| crystal | symmetry | functional | remark | bulk modulus divided by modulus of rigidity | compressional wave velocity [km/s] | transverse sound velocity [km/s] | Debye sound velocity vD [km/s] | Debye temperature TD [K] | κ_min [W/m·K] |
|---|---|---|---|---|---|---|---|---|---|
| BaCa3Pt | I4mm | r²SCAN+rVV10 | metallic, and in good metals electrons carry most of the heat | 1.62 | 3.12 | 1.82 | 2.01 | 177 | 0.33 |
| La2GaAs | Cmcm | r²SCAN+rVV10 | metallic, and in good metals electrons carry most of the heat | 1.87 | 4.16 | 2.32 | 2.59 | 250 | 0.52 |
| Ti6BSb2 | P-62m | r2SCAN | metallic, and in good metals electrons carry most of the heat | 1.65 | 6.30 | 3.64 | 4.04 | 471 | 1.2 |
| BaCoO2 | P3121 | r²SCAN+U | - | 2.87 | 4.86 | 2.37 | 2.66 | 309 | 0.81 |
| Ti2CuGa | P4/mmm | r2SCAN | metallic, and in good metals electrons carry most of the heat | 1.98 | 5.84 | 3.21 | 3.58 | 433 | 1.1 |
| YRhGaAl4 | P4/mmm | r2SCAN | metallic, and in good metals electrons carry most of the heat | 1.45 | 6.28 | 3.76 | 4.17 | 474 | 1.1 |
| ScCo2Ge2 | I4/mmm | r2SCAN | metallic, and in good metals electrons carry most of the heat | 1.59 | 5.62 | 3.29 | 3.65 | 444 | 1.1 |
| Ba8IrAu2 | C2/m | r2SCAN | metallic, and in good metals electrons carry most of the heat | 2.15 | 2.27 | 1.21 | 1.36 | 110 | 0.19 |